First-principles data

Task: estimate the r2SCAN+rVV10 result for Sc4C3 (I-43d).
Answer: net magnetization 0.00 μB per atom

Q: What does r2SCAN meta-GGA give for Y2Si5 (#2)?
A: The net magnetization is 0.00 μB per atom.

Q: What does r2SCAN meta-GGA give for KLiTl3Lu3Cd3ZnMn2S13 (#156)?
A: The net magnetization is 0.00 μB per atom.

Q: What does r2SCAN meta-GGA give for Al2C (P-3m1)?
A: The net magnetization is 0.00 μB per atom.

Q: What does r2SCAN meta-GGA give for V4MnNiIrSn (R-3m) (remark: the magnetic order is undecided)?
A: The net magnetization is 0.01 μB per atom.

Task: estimate the r2SCAN+U result for LaCu3AlTc3O12 (#11) (remark: the magnetic order is undecided).
Answer: net magnetization 0.15 μB per atom

Q: What does r2SCAN+rVV10 give for PdAuIn2 (#225)?
A: The net magnetization is 0.00 μB per atom.

Task: estimate the r2SCAN meta-GGA result for Sr6GeRu3SbO18 (#1).
Answer: net magnetization 0.00 μB per atom

Task: estimate the r2SCAN meta-GGA result for Nb3Pd4C3 (P-3).
Answer: net magnetization 0.00 μB per atom

Task: estimate the r2SCAN+rVV10 result for GeIr2O7 (P21/c).
Answer: net magnetization 0.00 μB per atom

Q: What does r2SCAN+rVV10 give for Nb3Te5 (#12)?
A: The net magnetization is 0.00 μB per atom.

Task: estimate the r2SCAN+U result for Cr2OsO6 (#136).
Answer: net magnetization 0.00 μB per atom